Calculated properties

## OH-terminated amorphous SiO₂ (4.1 OH nm⁻²), C atom (in C6H16N2Zr; bonded to 3 H and N; one of 2 alike) of the adsorbed product of the step O-H* + O-Zr(NEtMe)3* → (O)2Zr(NEtMe)2* + HNEtMe (earlier: Zr(NEtMe)4 binds at O-H and loses NEtMe as HNEtMe), coverage 0.69 per nm²
r2SCAN ΔSCF on r2SCAN+rVV10 geometries results
remark: not checked against measurements; one small patch, and a learned potential made the glass; the surface is metastable, as it has a lower form; the product may have lower forms
C 1s chemical shift relative to C bonded to 3 H and N in gaseous tetrakis(ethylmethylamido)zirconium, averaged over 4 such atoms: 0.03 eV
initial-state part of the C 1s shift (relative to C bonded to 3 H and N in gaseous Zr(NEtMe)4, a mean over 4 such atoms): 0.55 eV
final-state (screening) part of the C 1s shift (relative to C bonded to 3 H and N in gaseous Zr(NEtMe)4, a mean over 4 such atoms): -0.52 eV

## adsorbate-free β-Si₃N₄(0001), C atom (bonded to 3 H and C; C-C 1.53 Å; one of 3 alike) of intact adsorbed W(NtBu)2(NMe2)2, coverage 0.67 per nm²
r2SCAN ΔSCF on r2SCAN+rVV10 geometries results
remark: not checked against measurements; the surface is metastable, as it has a lower form; partly dissociated, with a bond stretched by over 18%
core-level C 1s binding-energy shift (relative to C bonded to 3 H and C in gaseous W(NtBu)2(NMe2)2): 0.20 eV
initial-state part of the C 1s shift (relative to C bonded to 3 H and C in gaseous W(NtBu)2(NMe2)2): 1.11 eV
final-state (screening) part of the C 1s shift (relative to C bonded to 3 H and C in gaseous W(NtBu)2(NMe2)2): -0.91 eV

## surface-fluorinated (1̄11)-oriented monoclinic HfO₂ (fluorine areal density 18.3 nm⁻²), C atom (bonded to N and 3 C; one of 2 alike) of intact adsorbed SiH2(NHtBu)2, coverage 0.76 per nm²
PBEsol ΔSCF on r2SCAN+rVV10 geometries results
remark: not checked against measurements; the surface is metastable, as it has a lower form; a bond of the surface opens
core-level C 1s binding-energy shift (relative to C bonded to N and 3 C in gaseous SiH2(NHtBu)2): -0.01 eV